First-principles data

According to PBEsol, ordered Ba0.5Ca0.5Mo2O4 (No. 38) (+3.6% uniaxial deformation along [001]) has a density of states within about 0.4 eV of the Fermi level of 0.310 states/eV per atom, an energy relative to the unstrained cell of 11.49 meV/atom and a uniaxial stress, positive in tension of 8.860 GPa.

According to rMS-RPBEl, In2Cu (No. 225) has a density of states within about 0.4 eV of the Fermi level of 0.325 states/eV per atom.